Simulation summary

[EAM (force field)] AuNi₇ in P4/mmm, (001) biaxial strain, ε∥ = -4.5%, ε⊥ = 0: strain energy Es = 63.06 meV/atom, average of the two in-plane principal stresses (tension taken as positive) = -21.73 GPa
[PET-OMat-S (machine-learned potential)] SnPbGeTe₄, ultrathin sheet, biaxial in-plane strain ε = -0.8%: strain energy Es = 0.595 meV/atom, avg. in-plane σ2D (tension > 0) = -0.542 N/m
[PET-MAD-S 1.6 (machine-learned potential)] TiSnSSe3, sheet, +2% uniaxial strain along a shortest lattice vector: strain energy Es = 2.423 meV/atom, 2D uniaxial stress σ (positive in tension) = 0.973 N/m
[PET-OMat-S+D3(BJ) (machine-learned potential)] 2H-tungsten(IV) selenide in P6₃/mmc, -1.2% (0001) biaxial strain: strain energy Es = 4.088 meV/atom, average of the two in-plane principal stresses (tension taken as positive) = -2.783 GPa
[WC] ordered Zr₀.₅Ti₀.₅O₂ in I4̄m2, (001) biaxial strain, ε∥ = +4.5%, ε⊥ = 0: strain energy Es = 63.88 meV/atom, average of the two in-plane principal stresses (tension taken as positive) = 15.88 GPa
[r2SCAN meta-GGA] stannite HgCu₂GeS₄, +0.75% [110] uniaxial strain: strain energy Es = 0.259 meV/atom, applied uniaxial stress (σ > 0 for tension) = 0.658 GPa
[DFT (PBE)] CeNi4Si in Cmmm, -0.75% biaxial strain in the (001) plane: strain energy Es = 1.126 meV/atom, average of the two in-plane principal stresses (tension taken as positive) = -1.868 GPa
[PET-OMat-S (machine-learned potential)] Co₃Rh₃MoTi in P4mm, +0.8% (001) biaxial strain: strain energy Es = 1.683 meV/atom, average of the two in-plane principal stresses (tension taken as positive) = 2.600 GPa